Simulation summary

| Compound | Case | Functional | Remark | Shortest nonbonded distance from adsorbate Xe to surface H [Å] | Largest change in Xe-F bond length on adsorption [Å] |
|---|---|---|---|---|---|
| XeF2 adsorbed on H-terminated Si(111), with one H on each top Si atom | not dissociated, surface concentration 0.87E14 cm-2 | r²SCAN+rVV10 | at best metastable, as a reacted form is lower in r2SCAN+rVV10 | 3.10 | 0.010 |